With MACE-MPA-0 (machine-learned potential), we obtain for neutral cobalt on the sulfur site (5-fold site) in pentlandite-type FeCo8S8 (vs. pure elements, 34 atoms/cell) a defect formation enthalpy ΔHf of 3.32 eV.